r2SCAN+rVV10 gives the reaction O-Y(MeCp)2* + O3 → O-Y(MeCp)(MeCpO3)* (oxidant's insertion; following O-H* + Y(MeCp)3 → O-Y(MeCp)2* + MeCpH; the grafted Y is bonded to one O and one OH of the surface) on SiO2(101) surface (α-cristobalite) bearing 4.9 OH/nm² as single silanols (1.63 nm² slab cell) (remark: not checked against measurements) an energy of reaction, from isolated reactants to product of -1.27 eV.